[r2SCAN+rVV10//rev-vdW-DF2] single-atom Si adsorbate on the Mo(321) facet (remark: the same calculation in rev-vdW-DF2 missed its lab check): formation energy (against SiH4(g) and H2(g)) = -1.89 eV
[DD-PBE0] interstitial F in amorphous In-Ga oxide (In:Ga = 2:1), at a site where it rests at charge -1 as a fluoride ion, with F bonded to Ga at 2.07 Å, In at 2.24 Å, In at 2.29 Å, Fermi level at the conduction band minimum, against ½F2 (remark: a learned potential made the glass; not checked against measurements; one site in one model): formation energy (charge -1) = -2.35 eV
[RPBE//rev-vdW-DF2] SiIN(C(CH3)(NCH(CH3)2))(CH(CH3)2) adsorbed on Co/Si-terminated CoSi(100) (remark: the same calculation in rev-vdW-DF2 missed its lab check): formation energy (against CH4(g), NH3(g), SiH4(g), HI(g) and H2(g)) = 7.29 eV
[r2SCAN+rVV10//rev-vdW-DF2] CH₃CNCH₃ adsorbed on Ru/Si-terminated CsCl-type RuSi(110) (remark: the same calculation in rev-vdW-DF2 missed its lab check): formation energy (against CH4(g), NH3(g) and H2(g)) = 2.97 eV